Within transition-state theory on rev-vdW-DF2//r2SCAN+rVV10 (no better than guessing on published processes), the initial uptake of MoCl5 with no inhibitor on bare TiN(100) vs. a-SiO2, σ(OH) = 4.1 nm⁻² (under 10 Pa of precursor) (remark: this method missed its lab check on sticking probabilities; first steps on ideal surfaces, not a film's selectivity; one patch of a glass that a learned potential made; the slab has a lower form; this approach missed its lab check on selectivity; uptake on SiO2 may be too low; uptake on TiN(100) may be too high) is found to have a log₁₀ of the uptake-rate ratio of TiN(100) to SiO2 at 250 °C of 2.0, a log₁₀ of the uptake-rate ratio of TiN(100) to SiO2 at 400 °C of 2.5 and a log₁₀ of the uptake-rate ratio of TiN(100) to SiO2 at 550 °C of 2.8.